DFT results

1. SnGe$_2$O$_6$ [C2/c]: DFT-r2SCAN static relative permittivity 7.9